formula	symmetry	system	functional	result	measured
ordered CsW1.5Mo1.5Te1.5Se1.5	P-6	-	vdW-DF-cx	mass per unit volume 7.51 g/cc; decomposition energy ΔE_d (compound minus competing phases) 27 meV atom⁻¹	-
rocksalt ScSe	Fm-3m	NSP calculation	r²SCAN	mass per unit volume 5.06 g/cc; DOS(E_F) 0.595 per eV per atom	-
Mg1 O6 Pt3	Cmmm	-	r²SCAN	mass per unit volume 10.46 g/cc; decomposition energy ΔE_d (compound minus competing phases) -42 meV atom⁻¹; cohesive energy 4.71 eV per atom	-
F3 N1	R3c	-	rev-vdW-DF2	mass per unit volume 1.89 g/cc	-
O1 V1	C2/m	-	r2SCAN+U	mass per unit volume 5.22 g/cc; decomposition energy ΔE_d (compound minus competing phases) 128 meV atom⁻¹; DOS(E_F) 0.13 per eV per atom	O1 V1 (rock-salt, Fm-3m): density 5.758 g/cm³ (287 K)
Pr2Dy2Bi2O8BrCl	P4mm	-	r²SCAN	mass per unit volume 7.41 g/cc; decomposition energy ΔE_d (compound minus competing phases) 42 meV atom⁻¹	-
Co1 Lu1 Te1	F-43m	-	r²SCAN	mass per unit volume 10.26 g/cc; decomposition energy ΔE_d (compound minus competing phases) 267 meV atom⁻¹; cohesive energy 4.45 eV per atom	-
Al5 Si1 Zr2	P21/m	-	r²SCAN	mass per unit volume 4.21 g/cc; decomposition energy ΔE_d (compound minus competing phases) 13 meV atom⁻¹; cohesive energy 4.76 eV per atom; DOS(E_F) 0.21 per eV per atom	-